{"formula": "Si-H scission by F⁻ (aq., Si(SiH3)3-H cluster for Si)", "case": "6 further explicit waters, etchant at 1 mol/L, associative path", "xc": "ωB97M-V/C-PCM//B3LYP-D4", "remark": "this method missed its lab check; the change with temperature is unreliable", "log10 of the Eyring rate constant per bond (s⁻¹) at 80 °C and 1 M etchant": -6.0}
{"formula": "wet-etch step in which aqueous F⁻ breaks the Si-N bond of the SiBN cluster model SiF3-NHBH2", "case": "3 further explicit waters, etchant at 1 mol/L, associative path", "xc": "PBE0-D3(BJ)/SMD//B3LYP-D4", "remark": "this method missed its lab check; the change with temperature is unreliable; ωB97M-V's Si-N barriers are far below those from measured etch rates", "log10 of the Eyring rate constant per bond (s⁻¹) at 80 °C and 1 M etchant": 2.0}
{"formula": "the aqueous cleavage of the Si-O bond of SiF3-OH by water (helped by H3PO4)", "case": "3 further explicit waters, etchant at 1 mol/L, associative path", "xc": "r²SCAN-D4/SMD//B3LYP-D4", "remark": "this method missed its lab check; the change with temperature is unreliable", "log10 of the Eyring rate constant per bond (s⁻¹) at 80 °C and 1 M etchant": 6.5, "log10 of the Eyring rate constant per bond (s⁻¹) at 160 °C and 1 M etchant": 5.8}
{"formula": "Ge–O bond cleavage in Ge(OH)3-OGe(OH)3 (a cluster model of GeO2) by HF in aqueous solution", "case": "4 further explicit waters, etchant at 1 mol/L, associative path", "xc": "r²SCAN-D4/SMD//B3LYP-D4", "remark": "this method missed its lab check; the change with temperature is unreliable", "log10 of the Eyring rate constant per bond (s⁻¹) at 80 °C and 1 M etchant": 7.7}
{"formula": "Si–H oxidation in Si(SiH3)F2–H (Si model cluster) by HO2⁻(aq)", "case": "3 further explicit waters, etchant at 1 mol/L, multistep oxidation", "xc": "DLPNO-CCSD(T)/CBS//B3LYP-D4 plus ωB97M-V/SMD solvation", "remark": "this method missed its lab check; the change with temperature is unreliable", "log10 of the Eyring rate constant per bond (s⁻¹) at 80 °C and 1 M etchant": 3.9}
{"formula": "breaking of the silicon-oxygen (Si-O) bond of Si(CF3)(OH)2-OSiH3, a cluster model of a low-k film or a silane monolayer, by H3PO4 in water", "case": "3 further explicit waters, etchant at 1 mol/L, associative path", "xc": "r²SCAN-D4/SMD//B3LYP-D4", "remark": "this method missed its lab check; the change with temperature is unreliable", "log10 of the Eyring rate constant per bond (s⁻¹) at 80 °C and 1 M etchant": 4.1, "log10 of the Eyring rate constant per bond (s⁻¹) at 160 °C and 1 M etchant": 3.6}
{"formula": "the aqueous cleavage of the Al-O bond of Al(OH)F(H2O)-OAl(OH)2(H2O) (a cluster model of Al2O3) by H2O2 (keeping its O-O bond)", "case": "3 further explicit waters, etchant at 1 mol/L, a path on which the metal first binds the new group", "xc": "LC-ωPBE-D3(BJ)/SMD//B3LYP-D4", "remark": "this method missed its lab check; the change with temperature is unreliable; the metal has fewer neighbors than in many solids, so may react far more easily than its film; the metal may hold too few waters; ωB97M-V's barriers on metals are below measured ones; forms with a further bridge, which can be much lower, were left out", "log10 of the Eyring rate constant per bond (s⁻¹) at 80 °C and 1 M etchant": 5.3}
{"formula": "aqueous oxidation of the Si-P bond of Si(OH)3-PH2 (a cluster model of phosphorus-doped silicon) by H2O2", "case": "3 further explicit waters, etchant at 1 mol/L, multistep oxidation", "xc": "DLPNO-CCSD(T)/CBS//B3LYP-D4 plus ωB97M-V/SMD solvation", "remark": "this method missed its lab check; the change with temperature is unreliable; a lower path may exist", "log10 of the Eyring rate constant per bond (s⁻¹) at 80 °C and 1 M etchant": -5.0}
{"formula": "aqueous-phase Si–F hydrolysis of Si(OH)3-F by H2O", "case": "4 further explicit waters, in pure water, associative path", "xc": "LC-ωPBE-D3(BJ)/SMD//B3LYP-D4", "remark": "this method missed its lab check; the change with temperature is unreliable", "log10 k (Eyring, per bond, k in s⁻¹, 80 °C, pure water)": 0.4, "log10 k (Eyring, per bond, k in s⁻¹, 160 °C, pure water)": 0.7}
{"formula": "the aqueous cleavage of the Si-H bond of SiH-H on an edge of a ten-atom cage cut from silicon and capped with H, as on a (100) face (a cluster model of silicon) by HF with H3O⁺", "case": "3 further explicit waters, etchant at 1 mol/L, its parts already together, direct path with no adduct", "xc": "LC-ωPBE-D3(BJ)/SMD//B3LYP-D4", "remark": "this method missed its lab check; the change with temperature is unreliable", "log10(k_Eyring/s⁻¹) per bond at 80 °C with 1 mol/L pre-associated etchant": -3.6}
{"formula": "Si(OSiH3)(OH)2–OSiH3 + H3O⁺(aq) (Si–O acid hydrolysis, SiO2 cluster model)", "case": "no further explicit waters, etchant at 1 mol/L, associative path", "xc": "PBE0-D3(BJ)/SMD//B3LYP-D4", "remark": "this method missed its lab check; the change with temperature is unreliable; with so few waters the barrier may be far off", "log10 of the Eyring rate constant per bond (s⁻¹) at 80 °C and 1 M etchant": 0.3, "log10 of the Eyring rate constant per bond (s⁻¹) at 160 °C and 1 M etchant": 1.7}
{"formula": "aqueous oxidation of the Si-Si bond of SiH3-SiH3 (a cluster model of silicon) by H2O2 with H3O⁺", "case": "3 further explicit waters, etchant at 1 mol/L, its parts already together, one-step oxidation", "xc": "PBE0-D3(BJ)/SMD//B3LYP-D4", "remark": "this method missed its lab check; the change with temperature is unreliable; another saddle is lower in this method", "log10(k_Eyring/s⁻¹) per bond at 80 °C with 1 mol/L pre-associated etchant": -6.7}
{"formula": "the aqueous cleavage of the Al-N bond of Al(OH)2(H2O)-NHAl(OH)2(H2O) (a cluster model of AlN) by HBr", "case": "3 further explicit waters, etchant at 1 mol/L, its parts already together, a path on which the metal first binds the new group", "xc": "r²SCAN-D4/SMD//B3LYP-D4", "remark": "this method missed its lab check; the change with temperature is unreliable; the metal has fewer neighbors than in many solids, so may react far more easily than its film; the metal may hold too few waters; ωB97M-V's barriers on metals are below measured ones; forms with a further bridge, which can be much lower, were left out", "log10(k_Eyring/s⁻¹) per bond at 80 °C with 1 mol/L pre-associated etchant": 1.6}
{"formula": "Si–O bond cleavage in Si(OH)3-OH by F⁻ in aqueous solution", "case": "no further explicit waters, etchant at 1 mol/L, associative path", "xc": "DLPNO-CCSD(T)/CBS//B3LYP-D4 plus ωB97M-V/SMD solvation", "remark": "this method missed its lab check; the change with temperature is unreliable; with so few waters the barrier may be far off", "log10 of the Eyring rate constant per bond (s⁻¹) at 80 °C and 1 M etchant": 3.7}
{"formula": "Al–Sb bond cleavage in AlCl2(H2O)-SbH2 (a cluster model of AlSb) by H3PO4 in aqueous solution", "case": "3 further explicit waters, etchant at 1 mol/L, a path on which the metal first binds the new group", "xc": "PBE0-D3(BJ)/SMD//B3LYP-D4", "remark": "this method missed its lab check; the change with temperature is unreliable; the metal has fewer neighbors than in many solids, so may react far more easily than its film; the metal may hold too few waters; ωB97M-V's barriers on metals are below measured ones", "log10 of the Eyring rate constant per bond (s⁻¹) at 80 °C and 1 M etchant": 6.0, "log10 of the Eyring rate constant per bond (s⁻¹) at 160 °C and 1 M etchant": 6.9}
{"formula": "Si-O bond cleavage in Si(CH2CH2CF3)(OH)2-OSiH3 by HF2⁻ in water (cluster model of a low-k film or silane monolayer)", "case": "3 further explicit waters, etchant at 1 mol/L, associative path", "xc": "r²SCAN-D4/SMD//B3LYP-D4", "remark": "this method missed its lab check; the change with temperature is unreliable", "log10 of the Eyring rate constant per bond (s⁻¹) at 80 °C and 1 M etchant": 3.2}